Calculated properties

Within r²SCAN ΔSCF on r²SCAN+rVV10 geometries, a surface F atom (bonded to Hf, and to Zr of the adsorbate; level with the adsorbate-free surface's top heavy atom) beside intact adsorbed ZrCp(NMe2)3 on fluorinated (-111) face of monoclinic-phase HfO2 carrying 18.3 fluorine atoms per square nanometer (surface coverage 0.76 nm⁻²) (remark: its lab check passed, but had no case like this; the surface is metastable, as it has a lower form; partly dissociated, with a bond stretched by over 18%; a bond of the surface opens) is found to have a core-level F 1s binding energy (from the vacuum level of the adsorbate-free surface, calibrated to one measured line) of 692.14 eV.
An In atom (bonded to 6 O at 2.08 to 2.65 Å) in amorphous In-Ga mixed oxide with a molar In-to-Ga ratio of 1:5 (defect-free, melt-quenched sample 3) was studied in r2SCAN (remark: such values missed their lab check, which had only other elements; a learned potential made the glass), where its quadrupole coupling C_Q of ¹¹⁵In equals -246 MHz and its field-gradient asymmetry η equals 0.29.
SiH3(NiPr2) on the clean bixbyite In2O3(111) surface (not dissociated, surface concentration 0.56E14 cm-2) was studied in r²SCAN+rVV10 (remark: at best metastable, as a reacted form is lower in r2SCAN+rVV10), where its deformation energy of the surface equals 0.76 eV, its deformation energy of the adsorbate equals 2.47 eV, its interaction energy of the deformed adsorbate and surface equals -4.51 eV and its nonlocal dispersion term of the adsorption energy equals -0.65 eV.
substitutional Nb on the Hf site in amorphous Hf41Si11N48 (unweighted average over sites) was studied in PBEsol on r²SCAN geometries (remark: not checked against measurements; a learned potential made the glass), where its substitution energy (against bulk Nb and bulk Hf) equals 1.33 eV.
An O atom (bonded to 1 In, 1 Ga and 1 Zn; 2.95 Å from the defect) at an O vacancy (charge 0; the missing O was bonded to 1 Ga and 3 Zn; nearest metals Zn at 1.5 Å, Ga at 1.6 Å, Zn at 2.0 Å, Zn at 2.7 Å and Zn at 3.5 Å) in amorphous phase of In-Ga-Zn-O with 1:3:6 cation stoichiometry was studied in HSE06 on r²SCAN geometries (remark: such values missed their lab check; a learned potential made the glass), where its quadrupole coupling C_Q of ¹⁷O equals 5.73 MHz.
An O atom (bonded to 3 In; 3.37 Å from the defect) at interstitial H (charge -1; as H on metal; nearest metals Zn at 1.6 Å, In at 1.9 Å, In at 2.3 Å, Zn at 3.0 Å and Zn at 3.5 Å) in amorphous phase of In-Ga-Zn-O with 3:1:1 cation stoichiometry was studied in LAK on r²SCAN geometries (remark: such values missed their lab check; a learned potential made the glass; usually not the lowest form at this charge), where its quadrupole coupling C_Q of ¹⁷O equals 5.48 MHz.
A Ga atom (bonded to 4 O; 2.86 Å from the defect) at interstitial H (charge -1; as a hydroxyl; nearest metals Ga at 2.4 Å, Zn at 2.5 Å, Ga at 2.7 Å, Zn at 2.8 Å and Ga at 2.9 Å) in amorphous Ga-Zn mixed oxide with a molar Ga-to-Zn ratio of 2:1 was studied in LAK on r²SCAN geometries (remark: such values missed their lab check; a learned potential made the glass; metals trap two of the electrons; includes a lasting rearrangement of the glass), where its quadrupole coupling C_Q of ⁷¹Ga equals 13.2 MHz.
Within optB86b-vdW on r²SCAN geometries, Nb migration by the vacancy mechanism in Mo3Si (space group Pm-3n) (on Mo's site, paired with a vacancy of Mo) (remark: the same calculation in r2SCAN missed its lab check) is found to have an activation energy of diffusion at a fixed vacancy concentration of 3.07 eV.